monoclinic Ca₃OTe₂ [No. 15] / r2SCAN with spin–orbit coupling / magnitude of the valence-band spin splitting: 0.00 meV / valence-band spin-splitting constant: 0.00 eV Å / spin splitting of the conduction band: 0.00 meV / spin-splitting parameter α of the conduction band: 0.00 eV Å
monoclinic KCsGeTeS₂ [No. 12] / r2SCAN with spin–orbit coupling / magnitude of the valence-band spin splitting: 0.00 meV / valence-band spin-splitting constant: 0.00 eV Å / spin splitting of the conduction band: 0.00 meV / spin-splitting parameter α of the conduction band: 0.00 eV Å
Cs2AgAsI6 [Fm-3m] / r2SCAN with spin–orbit coupling / magnitude of the valence-band spin splitting: 0.00 meV / valence-band spin-splitting constant: 0.00 eV Å / spin splitting of the conduction band: 0.00 meV / spin-splitting parameter α of the conduction band: 0.00 eV Å
orthorhombic GaSBr [No. 31] / r2SCAN with spin–orbit coupling / magnitude of the valence-band spin splitting: 0.00 meV / valence-band spin-splitting constant: 0.09 eV Å / spin splitting of the conduction band: 0.00 meV / spin-splitting parameter α of the conduction band: 0.09 eV Å
monoclinic Ti₆Rb₂O₁₃ [No. 12] / r2SCAN with spin–orbit coupling / magnitude of the valence-band spin splitting: 0.00 meV / valence-band spin-splitting constant: 0.00 eV Å / spin splitting of the conduction band: 0.00 meV / spin-splitting parameter α of the conduction band: 0.00 eV Å
monoclinic KHfCO₇P [No. 4] / r2SCAN with spin–orbit coupling / magnitude of the valence-band spin splitting: 1 meV / spin splitting of the conduction band: 38 meV / spin-splitting parameter α of the conduction band: 0.27 eV Å
monoclinic Pb₂SrI₆ [No. 12] / r2SCAN with spin–orbit coupling / magnitude of the valence-band spin splitting: 0.00 meV / valence-band spin-splitting constant: 0.00 eV Å / spin splitting of the conduction band: 0.00 meV / spin-splitting parameter α of the conduction band: 0.00 eV Å
monoclinic In₂Ag₂SiSe₆ [No. 9] / r2SCAN with spin–orbit coupling / magnitude of the valence-band spin splitting: 0.00 meV / valence-band spin-splitting constant: 0.08 eV Å / spin splitting of the conduction band: 0.00 meV / spin-splitting parameter α of the conduction band: 0.05 eV Å
monoclinic C₇H₁₀N₂O₆ [No. 15] / r2SCAN with spin–orbit coupling / magnitude of the valence-band spin splitting: 0.00 meV / valence-band spin-splitting constant: 0.00 eV Å / spin splitting of the conduction band: 0.00 meV / spin-splitting parameter α of the conduction band: 0.00 eV Å
NaCuIn2S4 [I-4] / r2SCAN with spin–orbit coupling / magnitude of the valence-band spin splitting: 2 meV / valence-band spin-splitting constant: 0.07 eV Å / spin splitting of the conduction band: 0.00 meV / spin-splitting parameter α of the conduction band: 0.06 eV Å
cubic BiAuBa₂ [No. 225] / r2SCAN with spin–orbit coupling / magnitude of the valence-band spin splitting: 0.00 meV / valence-band spin-splitting constant: 0.00 eV Å / spin splitting of the conduction band: 0.00 meV / spin-splitting parameter α of the conduction band: 0.00 eV Å
monoclinic ZrLa₂Cs₂Se₆ [No. 12] / r2SCAN with spin–orbit coupling / magnitude of the valence-band spin splitting: 0.00 meV / valence-band spin-splitting constant: 0.00 eV Å / spin splitting of the conduction band: 0.00 meV / spin-splitting parameter α of the conduction band: 0.00 eV Å
triclinic C₁₈H₁₁BrCl₂N₂O [No. 2] / r2SCAN with spin–orbit coupling / magnitude of the valence-band spin splitting: 0.00 meV / valence-band spin-splitting constant: 0.00 eV Å / spin splitting of the conduction band: 0.00 meV / spin-splitting parameter α of the conduction band: 0.00 eV Å
trigonal PbLi₂Cs₃F₉ [No. 164] / r2SCAN with spin–orbit coupling / magnitude of the valence-band spin splitting: 0.00 meV / valence-band spin-splitting constant: 0.00 eV Å / spin splitting of the conduction band: 0.00 meV / spin-splitting parameter α of the conduction band: 0.00 eV Å
orthorhombic ordered Ba₀.₇₅Sr₀.₂₅Po [No. 65] / r2SCAN with spin–orbit coupling / magnitude of the valence-band spin splitting: 0.00 meV / valence-band spin-splitting constant: 0.00 eV Å / spin splitting of the conduction band: 0.00 meV / spin-splitting parameter α of the conduction band: 0.00 eV Å
monoclinic Tl₃K₂RbCl₆ [No. 12] / r2SCAN with spin–orbit coupling / magnitude of the valence-band spin splitting: 0.00 meV / valence-band spin-splitting constant: 0.00 eV Å / spin splitting of the conduction band: 0.00 meV / spin-splitting parameter α of the conduction band: 0.00 eV Å
triclinic TlHP₂O₆ [No. 2] / r2SCAN with spin–orbit coupling / magnitude of the valence-band spin splitting: 0.00 meV / valence-band spin-splitting constant: 0.00 eV Å / spin splitting of the conduction band: 0.00 meV / spin-splitting parameter α of the conduction band: 0.00 eV Å
monoclinic C₁₀H₈N₂S₂ [No. 14] / r2SCAN with spin–orbit coupling / magnitude of the valence-band spin splitting: 0.00 meV / valence-band spin-splitting constant: 0.00 eV Å / spin splitting of the conduction band: 0.00 meV / spin-splitting parameter α of the conduction band: 0.00 eV Å
monoclinic C₂₄H₁₄O [No. 4] / r2SCAN with spin–orbit coupling / magnitude of the valence-band spin splitting: 0.00 meV / spin splitting of the conduction band: 0.00 meV
SrSnSiS4 [P21/m] / r2SCAN with spin–orbit coupling / magnitude of the valence-band spin splitting: 0.00 meV / valence-band spin-splitting constant: 0.00 eV Å / spin splitting of the conduction band: 0.00 meV / spin-splitting parameter α of the conduction band: 0.00 eV Å
rhombohedral MgTl₃Li₃Cl₈ [No. 166] / r2SCAN with spin–orbit coupling / magnitude of the valence-band spin splitting: 0.00 meV / valence-band spin-splitting constant: 0.00 eV Å / spin splitting of the conduction band: 0.00 meV / spin-splitting parameter α of the conduction band: 0.00 eV Å
rhombohedral Rb₂ThB₂O₆ [No. 166] / r2SCAN with spin–orbit coupling / magnitude of the valence-band spin splitting: 0.00 meV / valence-band spin-splitting constant: 0.00 eV Å / spin splitting of the conduction band: 0.00 meV / spin-splitting parameter α of the conduction band: 0.00 eV Å
6H-CdI₂ [No. 164] / r2SCAN with spin–orbit coupling / magnitude of the valence-band spin splitting: 0.00 meV / valence-band spin-splitting constant: 0.00 eV Å / spin splitting of the conduction band: 0.00 meV / spin-splitting parameter α of the conduction band: 0.00 eV Å
orthorhombic LiP₅ [No. 33] / r2SCAN with spin–orbit coupling / magnitude of the valence-band spin splitting: 3 meV / spin splitting of the conduction band: 2 meV
monoclinic Lu₂NCl₃ [No. 12] / r2SCAN with spin–orbit coupling / magnitude of the valence-band spin splitting: 0.00 meV / valence-band spin-splitting constant: 0.00 eV Å / spin splitting of the conduction band: 0.00 meV / spin-splitting parameter α of the conduction band: 0.00 eV Å
monoclinic AgSO₃ [No. 14] / r2SCAN with spin–orbit coupling / magnitude of the valence-band spin splitting: 0.00 meV / valence-band spin-splitting constant: 0.00 eV Å / spin splitting of the conduction band: 0.00 meV / spin-splitting parameter α of the conduction band: 0.00 eV Å
triclinic Zr₂ON₂ [No. 1] / r2SCAN with spin–orbit coupling / magnitude of the valence-band spin splitting: 0.00 meV / spin splitting of the conduction band: 0.00 meV
orthorhombic ZrHf₂N₄ [No. 63] / r2SCAN with spin–orbit coupling / magnitude of the valence-band spin splitting: 0.00 meV / valence-band spin-splitting constant: 0.00 eV Å / spin splitting of the conduction band: 0.00 meV / spin-splitting parameter α of the conduction band: 0.00 eV Å
demicheleite-(Cl) (BiSCl) / r2SCAN with spin–orbit coupling / magnitude of the valence-band spin splitting: 0.00 meV / valence-band spin-splitting constant: 0.00 eV Å / spin splitting of the conduction band: 0.00 meV / spin-splitting parameter α of the conduction band: 0.00 eV Å
triclinic C₁₈H₂₆ [No. 2] / r2SCAN with spin–orbit coupling / magnitude of the valence-band spin splitting: 0.00 meV / valence-band spin-splitting constant: 0.00 eV Å / spin splitting of the conduction band: 0.00 meV / spin-splitting parameter α of the conduction band: 0.00 eV Å
cubic perovskite HfPbO₃ / r2SCAN with spin–orbit coupling / magnitude of the valence-band spin splitting: 0.00 meV / valence-band spin-splitting constant: 0.00 eV Å / spin splitting of the conduction band: 0.00 meV / spin-splitting parameter α of the conduction band: 0.00 eV Å
triclinic CuRbBr₆ [No. 2] / r2SCAN with spin–orbit coupling / magnitude of the valence-band spin splitting: 0.00 meV / valence-band spin-splitting constant: 0.00 eV Å / spin splitting of the conduction band: 0.00 meV / spin-splitting parameter α of the conduction band: 0.00 eV Å